First-principles data

[G0W0@ωB97X-D3(BJ)//ωB97X-D3(BJ)] gaseous AsOCl2, name: dichlorooxoarsenic (remark: not checked against measurements): negative of the energy of occupied level 7 relative to vacuum, counted from the highest, degenerate levels grouped = 12.7 eV, negative of the energy of occupied level 8 relative to vacuum, counted from the highest, degenerate levels grouped = 12.9 eV, negative of the energy of occupied level 9 relative to vacuum, counted from the highest, degenerate levels grouped = 12.9 eV, negative of the energy of occupied level 10 relative to vacuum, counted from the highest, degenerate levels grouped = 13.3 eV, negative of the energy of occupied level 11 relative to vacuum, counted from the highest, degenerate levels grouped = 13.9 eV, negative of the energy of occupied level 12 relative to vacuum, counted from the highest, degenerate levels grouped = 14.4 eV